Crystal	Space group	System	Theory	Remark	Result
reaction Cu(hfac)* → Cu* + hfac* on Al/Cu-terminated θ-CuAl2(101)	-	hfac: hexafluoroacetylacetonate	r2SCAN+rVV10//rev-vdW-DF2	the same calculation in rev-vdW-DF2 missed its lab check; the saddle has no imaginary mode on a rigid slab; the surface itself rearranges; the barrier may be far too high, as the path may not begin at the reactant's lowest pose	activation barrier from the adsorbed reactant 0.84 eV
gaseous Mg(OH)(acac)	-	name: (acetylacetonato)(hydroxo)magnesium	binary-encounter-Bethe (BEB) theory on Hartree-Fock orbitals with an ωB97M-V threshold	not checked against measurements	total electron-impact ionization cross section at 70 eV 17.0 Å²; total electron-impact ionization cross section at 100 eV 17.0 Å²; total electron-impact ionization cross section at 200 eV 14.1 Å²; total electron-impact ionization cross section at 500 eV 8.50 Å²; total electron-impact ionization cross section at 1000 eV 5.21 Å²
hexagonal La2O3	P-3m1	Ni on La's site, charge -2, spin 1/2, about C1 symmetry, nucleus: La with 7 O at 2.37 to 2.72 Å and 1 Ni at 3.02 Å, 3.02 Å from the atom with the most spin	DD-PBE0 on HSE06 geometries	hardly checked against measurements for such a metal; the isotropic part lacks core polarization	isotropic ¹³⁹La hyperfine coupling a -5.50 MHz; axial ¹³⁹La hyperfine coupling b (A∥ = a + 2b) -0.64 MHz
diffusion of the Ni self-interstitial along the coincidence interface of Si-terminated NiSi2(111) with O-terminated α-quartz SiO2(0001)	-	matched at 7:4 surface cells, rotated by 19.1°, SiO2 strained by 2.4% and 2.4%	DFT-r2SCAN	this method missed its lab check; an idealized interface	migration barrier (along [-101]) 1.83 eV; migration barrier (along [1-21]) 1.83 eV
cubic C	Fd3̄m, no. 227	substitutional S impurity neighboring a vacancy, net spin 1 μB at charge -1 and 0 μB at charge -2	DFT-HSE06	such energies were too low in their lab check	vertical emission energy if radiative (electron capture at charge -1) 0.51 eV; vertical photoionization energy (electron release from charge -2) 0.87 eV; vertical emission energy if radiative (hole capture at charge -2) 4.42 eV; vertical photoionization energy (hole release from charge -1) 4.79 eV
the reaction Ni(iPr-amd)2* → Ni(CH3CH(CH3)NC(CH2)NCH(CH3)CH3)(iPr-amd)* + H* on Ni/Si-terminated NiSi(111) precovered with 1.3 N(CH3)2 per nm²	-	1.54 nm² cell, iPr-amd: N,N'-diisopropylacetamidinate	RPBE//rev-vdW-DF2	-	energy of the transition state relative to the gas-phase reactant 2.65 eV; energy of the transition state less that on the clean surface, both relative to the gas 1.36 eV
surface reaction NiCl₂(ads) → NiCl(ads) + Cl(ads) on NiAl(110) (Al/Ni termination, Al precoverage 12.8 nm⁻²)	-	0.94 nm² cell	optB88-vdW//rev-vdW-DF2	this method puts whole depositions too far uphill; it may split as it lands; the surface itself rearranges	reaction energy (each species adsorbed separately) 0.08 eV
H-covered Si(001)-2×1	-	reaction GeH3(g) + H* → GeH4(g) (abstraction by a radical) at a surface Ge atom next to Si, 2.36 nm² cell	rev-vdW-DF2//r2SCAN+rVV10	r2SCAN+rVV10 missed its lab check on barriers; a barrierless path may exist	activation barrier (from the adsorbed state) 0.00 eV; transition-state energy (relative to the separated reactants) -0.23 eV; reverse barrier (from the adsorbed products) 0.54 eV; overall barrier (largest rise from any state to a later one, desorption included) 0.18 eV
gaseous NbCl3(OtBu)	-	name: (tert-butoxo)trichloroniobium	ωB97M-V//ωB97X-D3(BJ)	not checked against measurements	adiabatic ionization energy 6.89 eV
adsorbed SiH on the (100) surface of iridium	-	1.19 nm² cell	optB88-vdW//rev-vdW-DF2	a forced packing, past saturation	mean formation energy per adsorbate (14.3 per nm², against SiH4(g) and H2(g)) -1.42 eV
unsupported (101) nanosheet comprising 5 cationic layers of t-Hf₀.₅Zr₀.₅O₂ (P42/nmc)	-	indexed on a 3.6 × 3.6 × 5.2 Å cell, Hf and Zr in alternate planes, with 2 × (O replaced by NH) on each face per 45 Å² cell	r2SCAN+rVV10	not checked against measurements; the bare film is only metastable; sensitive to the arrangement of H	change in ionisation energy from the bare film (from the bulk band edge, mean of both faces) -0.95 eV
orthorhombic IrSi	Pnma, no. 62	P interstitial, most stable site, P taken from PH3 with release of H2	RPBE on rescaled r2SCAN geometries	not checked against measurements; the lowest interstitial has a host atom off its site, which may take a high barrier to reach; in the undisturbed crystal it would dissolve less, bind to vacancies more strongly and perhaps move faster	solution energy (without zero-point energy) 2.11 eV; solution energy (with zero-point energy from r2SCAN) 1.95 eV
OH-terminated m-HfO₂(1̄11) (terminal OH: 2.3 nm⁻², bridging OH: 2.3 nm⁻²)	-	Hf atom (in C16H41HfN4; bonded to 4 N, and to O of the surface) of reacted Hf(NEt2)4 (turned into C16H41HfN4 (with H from the slab, on O)), coverage 0.57 per nm²	r2SCAN ΔSCF on r2SCAN+rVV10 geometries	its lab check passed, but had no case like this; its calibration, in a metal, may not carry over; other products may be lower; less sure for a transition metal in a compound	core-level Hf 4f7/2 binding energy (from the vacuum level of the adsorbate-free surface, calibrated to one measured line) 20.10 eV
gas-phase dissociative electron attachment e⁻ + GaCl(NEt2) → Ga(NEt2) + Cl⁻	-	-	CCSD(T)//ωB97X-D3(BJ)	not checked against measurements	thermochemical threshold energy at 0 K -1.08 eV
the gas-phase protolysis B(CH3)3 + CH3C(O)OH → B(CH3)2(OC(CH3)(O)) + CH4	-	-	CCSD(T)//ωB97X-D3(BJ)	the same calculation in ωB97M-V missed its lab check on activation energies	activation enthalpy at 298 K (from separated reactants, singlet path) 28.8 kJ/mol
InSb (F-43m) at a substitutional C doping level of 4.5×10²⁰ cm⁻³ (Sb-site dopant fraction x = 3.12%)	-	periodic array of neutral dopants, at the undoped r2SCAN+rVV10 lattice, no spin-orbit coupling	LAK on r2SCAN geometries	not checked against measurements	number of free holes per dopant 1
unsaturated Ga bond with As_2O back-bonds near the interface of Al₂O₃ on cation-terminated In₀.₅Ga₀.₅As(001)	-	0.5 Å into the In0.5Ga0.5As from interface 1, the upper cation-terminated (001) face of In0.5Ga0.5As against Al2O3, total charge 0, reaction: Ga-H + H2O → Ga-OH + H2	r2SCAN+rVV10	one path at one site in one model; not checked against measurements	energy of the initial state relative to the neutral passivated site alone and H2O in the gas -0.63 eV; energy of the transition state relative to the neutral passivated site alone and H2O in the gas 0.56 eV
bixbyite In2O3	Ia-3	S on O's site, charge +2, C1 symmetry	RPBE at r2SCAN's lattice	-	bond length S-O (at the defect) 1.700 Å
bare (110) face of W	-	one impact of a neutral 25 eV Ne atom, incident along the normal, on a line that passes 0.87 Å from W at the top and 0.84 Å from W 2.1 Å below the top, slab at 0 K, at the moment of the greatest force on the projectile	DFT-r2SCAN	not checked against measurements; one trajectory, not a mean	potential energy (relative to the slab at rest and the projectile far away) 17.43 eV
sapphire (Al₂O₃)	-	Hf-for-Al substitution neighboring a Si-for-Al substitution, charge +1, spin 1/2, about C3 symmetry, nucleus: O with 4 Al at 1.86 to 1.98 Å, 4.95 Å from the atom with the most spin, mean of 3 alike	r2SCAN on HSE06 geometries	this charge is never the stable one; in a test radical the isotropic part was over 25% off the all-electron value	isotropic ¹⁷O hyperfine coupling a -3.60 MHz; axial ¹⁷O hyperfine coupling b (A∥ = a + 2b) -0.78 MHz
monoclinic Ta₄PdCo₂Se₁₂	C2/m, no. 12	r2SCAN structure, axes b < a < c	LAK + Boltzmann transport with a constant relaxation time	the same calculation in r2SCAN missed its lab check on Hall coefficients for a constant mean free path; without dispersion, so weakly bound layers or chains may lie too far apart; its Fermi surface is small, so slight doping could change this greatly; may not be converged; so anisotropic that a polycrystal's value can lie far from the mean; numerically unsure, as it hardly conducts in one direction	ordinary weak-field Hall coefficient at 295 K (negative if electron-like) (averaged over directions) -232 ×10⁻¹⁰ m³/C
bare InN(101̄0) surface	-	neutral Ge atom on In's site, 1.61 nm² cell	RPBE//r2SCAN+rVV10	r2SCAN+rVV10 missed its lab check	segregation energy from the sixth atomic layer to the top atomic layer (negative if favourable) -0.09 eV; segregation energy from the sixth atomic layer to the second atomic layer (negative if favourable) -0.65 eV; segregation energy from the sixth atomic layer to the third atomic layer (negative if favourable) 0.01 eV; segregation energy from the sixth atomic layer to the fourth atomic layer (negative if favourable) -0.13 eV
subsurface interstitial O under the Mo/Si-terminated tetragonal MoSi₂(110) surface	-	the most weakly bound atom of an adsorbed layer of 5.6 O atoms/nm² (3 per cell), with the others left on the surface, most stable site 2.15 to 4.3 Å deep	rev-vdW-DF2	-	vibrational frequency of O in the fixed host (lowest of three modes) 461 cm⁻¹; vibrational frequency of O in the fixed host (middle of three modes) 486 cm⁻¹; vibrational frequency of O in the fixed host (highest of three modes) 612 cm⁻¹
cubic TiN	Fm3̄m, no. 225	Sb solute, rich limits set by the pure elements or spontaneous vacancies, ignoring other compounds	DFT-r2SCAN	not checked against measurements	equilibrium activation energy of diffusion as an interstitial, from its most stable site (Ti-rich) 9.80 eV; equilibrium activation energy of diffusion as an interstitial, from its most stable site (N-rich) 12.02 eV